At the RPBE level, Mn substituting for Al at the Σ5 (210)[001] symmetric tilt grain boundary in L12 Al3Sc (one solute atom per 1.12 nm²) (remark: not checked against measurements) shows a segregation energy from a substitutional site in bulk Al3Sc (negative if bound) (most stable site) of -0.59 eV.